Computed values

Task: estimate the r²SCAN+U result for MnAg2TeO6 in R3 (calculated at 300 K).
Answer: median group velocity of heat-carrying phonons along the direction of lowest thermal conductivity 2.4 km/s

Q: What does r2SCAN meta-GGA give for CaMoN3 in C2/m (at 600 K)?
A: The median group speed of heat-carrying modes in the direction of best heat conduction is 2.7 km/s and the median lifetime of heat-carrying phonons along the direction of highest thermal conductivity is 1.9 ps.

Task: estimate the r2SCAN meta-GGA result for GaNb3P6O24 in R3 (calculated at 300 K).
Answer: median heat-carrier speed 2.3 km/s

Q: What does r2SCAN meta-GGA give for Zn4B6O12Te in I-43m (calculated at 600 K)?
A: The median heat-carrier speed is 3.7 km/s.

Task: estimate the r²SCAN+U result for RbWO8P2 in P2_1/c (calculated at 300 K).
Answer: median group velocity of heat-carrying phonons along the direction of lowest thermal conductivity 0.91 km/s and median lifetime of the phonons responsible for heat conduction along the hardest heat-flow direction 3.6 ps

Q: What does r2SCAN meta-GGA give for Pb2(BO3)Br in P321 (at 300 K)?
A: The median group velocity of heat-carrying phonons along the direction of lowest thermal conductivity is 0.89 km/s.

Q: What does r2SCAN meta-GGA give for BaPdO3 in P63cm (at 300 K)?
A: The median heat-carrier speed is 4.9 km/s.